Computed values

PBEsol run on AuSr2O2Br (space group R-3m) finished: compression modulus = 52 GPa
PET-OMat-S (machine-learned potential) run on ScTi3N4 (space group Cmmm) finished: compression modulus = 250 GPa
PBEsol run on Sr2Ca2Mg2SbAsP2 (space group Cm) finished: compression modulus = 45 GPa
PBEsol run on In2RhY (space group Cmcm) finished: compression modulus = 99 GPa
rVV10 run on GeBi2S4 (space group R-3m) finished: compression modulus = 42 GPa
PET-OMAD-S (machine-learned potential) run on PbCdSnSe3 (space group P3m1) finished: compression modulus = 55 GPa
PET-OMAD-S (machine-learned potential) run on Sn2InAu (space group P4mm) finished: compression modulus = 61 GPa
MACE-MPA-0 (machine-learned potential) run on Al4CuPtRu2 (space group C222) finished: compression modulus = 168 GPa
SevenNet-l3i5+D3(BJ) (machine-learned potential) run on BiTeF (space group P6_3mc) finished: compression modulus = 37 GPa
PBEsol run on Ag5In (space group P-62m) finished: compression modulus = 110 GPa
PBEsol run on TaTiWMo (space group F-43m) finished: compression modulus = 224 GPa
HSE06 run on Ti2NbAu (space group Fm-3m) finished: compression modulus = 162 GPa
PBEsol run on MoTa3SiP3 (space group Amm2) finished: compression modulus = 209 GPa
PBEsol run on ordered MgZn0.25Cd0.75In (space group P-43m) finished: compression modulus = 45 GPa
PBEsol run on NbMn4Al (space group F-43m) finished: compression modulus = 232 GPa
HSE06 run on MgNi3Ag2 (space group P-3m1) finished: compression modulus = 121 GPa